Computed values

## Si(nPr)Cl3 adsorbed on TiN(111), with a full layer of O in the places of the next N, molecular adsorption, coverage 1.08 nm⁻²
r2SCAN+rVV10 results
remark: not checked against measurements; an idealized termination
adsorption energy (negative if bound): -0.59 eV

## aniline adsorbed on amorphous SiO2 with 4.1 Si-CH3 per nm², coverage 0.69 per nm², intact
HSE06-D3//r2SCAN+rVV10 results
remark: not checked against measurements; one small patch, and a learned potential made the glass
adsorption energy (negative if bound): -0.93 eV

## SiMe2Cl2 adsorbed on bare Ir(111), molecular adsorption, coverage 0.98 nm⁻²
vdW-DF2 results
remark: the same calculation in r2SCAN+rVV10 missed its lab check; at best metastable, as a reacted form is lower in r2SCAN+rVV10
adsorption energy (negative if bound): -0.44 eV

## RuCp2 adsorbed on a free monolayer of WSe2, molecular adsorption, coverage 0.66 nm⁻²
r2SCAN+rVV10 results
remark: not checked against measurements
adsorption energy (negative if bound): -0.47 eV

## SiMe4 adsorbed on hydroxylated monoclinic HfO2(-111), with 2.3 terminal OH and 2.3 bridging OH per nm², molecular adsorption, coverage 0.76 nm⁻²
rev-vdW-DF2//r2SCAN+rVV10 results
remark: not checked against measurements
adsorption energy (negative if bound): -0.50 eV

## dicobalt hexacarbonyl tert-butylacetylene adsorbed on Si(111), with one CH3 on each top Si atom, coverage 0.87 per nm², intact
HSE06-D3//r2SCAN+rVV10 results
remark: not checked against measurements
adsorption energy (negative if bound): -0.73 eV

## SiH4 adsorbed on Ni(111)
r2SCAN+rVV10//rev-vdW-DF2 results
remark: the same calculation in rev-vdW-DF2 missed its lab check; some starts fell apart, so it may be short-lived
adsorption energy (negative if bound): -2.15 eV

## PH3 on an isolated monolayer of MoS2, molecular adsorption, coverage 0.72 nm⁻²
RPBE-D3//r2SCAN+rVV10 results
remark: not checked against measurements
adsorption energy (negative if bound): -0.20 eV

## CF2/hexagonal La2O3(0001) (clean), molecular adsorption, coverage 0.83 nm⁻²
ωB97M-V//r2SCAN+rVV10 results
remark: not checked against measurements; at best metastable, as a reacted form is lower in r2SCAN+rVV10
adsorption energy (negative if bound): -1.82 eV

## Mo(NMe2)4 adsorbed on amorphous Si3N4 with 4.3 NH2 and 4.3 NH per nm², coverage 0.86 per nm², intact
rev-vdW-DF2//r2SCAN+rVV10 results
remark: not checked against measurements; partly dissociated, with a bond stretched by over 18%; one small patch, and a learned potential made the glass; the surface is metastable, as it has a lower form; a bond of the surface opens
adsorption energy (negative if bound): -1.04 eV

## RuO4 on Ru(0001) with 9.8 preadsorbed O atoms per nm², A = 1.02 nm²
rev-vdW-DF2 results
remark: this method missed its lab check on clean surfaces
adsorption energy (negative if bound): -2.30 eV

## Al(CH3)2Br adsorbed on Mo(111)
rev-vdW-DF2 results
remark: this method missed its lab check
adsorption energy (negative if bound): -3.37 eV
formation energy (against Al(s), HBr(g), CH4(g) and H2(g)): -3.21 eV

## N2 on clean anatase TiO2(101), molecular adsorption, coverage 0.86 nm⁻²
HSE06-D3//r2SCAN+rVV10 results
adsorption energy (negative if bound): -0.32 eV

## SiH2I2 on clean monoclinic ZrO2(-111), molecular adsorption, coverage 0.75 nm⁻²
HSE06-D3//r2SCAN+rVV10 results
remark: not checked against measurements; partly dissociated, with a bond stretched by over 18%; at best metastable, as a reacted form is lower in r2SCAN+rVV10
adsorption energy (negative if bound): -2.39 eV

## Al(CH3CH(CH2)CH3)2(iPr-amd) adsorbed on Al/Co-terminated CoAl(110), iPr-amd: N,N'-diisopropylacetamidinate
r2SCAN+rVV10//rev-vdW-DF2 results
remark: the same calculation in rev-vdW-DF2 missed its lab check; the slab's lower magnetic state isn't used
adsorption energy (negative if bound): -1.90 eV
formation energy (against Al(s), CH4(g), NH3(g) and H2(g)): 10.12 eV

## AlMe3 adsorbed on bare GaAs(110), coverage 0.74 per nm², intact
r2SCAN+rVV10 results
remark: this method missed its lab check; counts from the monomer, though the vapour can be largely dimers
adsorption energy (negative if bound): -1.23 eV